WC predicts that Na2H2OS [Pm] has a computed smallest direct gap of 3.300 eV.

rev-vdW-DF2 gives MgGeF4 [Pmn21] a computed smallest direct gap of 4.316 eV.

AM05 gives Li2TaNbO6 [R3, rhombohedral] (uniaxial [0001] strain of +2%) a computed smallest direct gap of 3.508 eV.

DFT (PBE) predicts that CdHgZn2Se4 [P3m1, trigonal] (+3% biaxial strain parallel to (0001), zero out-of-plane strain) (remark: doubtful: the gap is so narrow that the bands may be crossed or inverted) has a computed smallest direct gap of 0.106 eV.